interstitial molecular O2 in low-density amorphous InGaZnO4 (ρ = 4.75 g/cm³), site: beside a void, form at q = 0: triplet O2, metal bonds: none on either O, E_C − E_F = 0 eV, reference: O2(g) by r2SCAN (remark: a learned potential made the glass; not checked against measurements, and a related check on crystals missed; without dispersion; one site in one model; in a larger cell the conduction band may take its electrons) -> E_form, charge state -1 -0.37 eV
alpha-quartz SiO2 [P3221], interstitial O, charge +1, spin 1/2, about C1 symmetry, nucleus: Si with 4 O at 1.60 to 1.63 Å, 4.03 Å from the atom with the most spin by r2SCAN on HSE06 geometries -> net spin within the atom's Voronoi cell 0.000 electrons
a-HfO2 with an OH site density of 6.7 sites/nm², reaction O-[C4H12NSi]* + HfCp(OMe)3 → O-Hf(C5H5)(OMe)2* + [C4H12NSi]OMe (HfCp(OMe)3 = (cyclopentadienyl)trimethoxohafnium) at a full inhibitor layer of bis(dimethylamino)dimethylsilane (bound by SiMe2(NMe2)2 + H* → SiC4H12N* + C2H7N; 1.7 per nm²), less one molecule per cell,, 1.19 nm² of surface per supercell by ωB97M-V//r2SCAN+rVV10 (remark: not checked against measurements; one patch of a glass that a learned potential made) -> energy of the transition state with respect to the separated reactants -0.36 eV, ΔE‡ (from the adsorbed state) 1.87 eV, reaction energy from the separated reactants to the adsorbed products -0.56 eV, ΔE, separated reactants → separated products 0.57 eV
bare Ru(0001) slab, MoCl5 adsorbed on a full inhibitor layer of butylphosphonic acid (bound by BuPO3H2 → PC4H10O3* + ½ H2; 5.7 per nm²), 1.57 nm² of surface per supercell by r2SCAN+rVV10 (remark: not checked against measurements; the adsorbed precursor is ionized, so this holds only at about one per cell; the reference layer relaxed to a lower form) -> molecular ΔE_ads (negative for binding) -1.77 eV